Simulation summary

| compound | space group | functional | remark | Pockels coefficient (r22) [pm/V] |
|---|---|---|---|---|
| hexagonal ordered WSe$_{1.5}$S$_{0.5}$ | No. 187 | r2SCAN and r2SCAN+rVV10 | signs depend on the cell's orientation | 0.16 |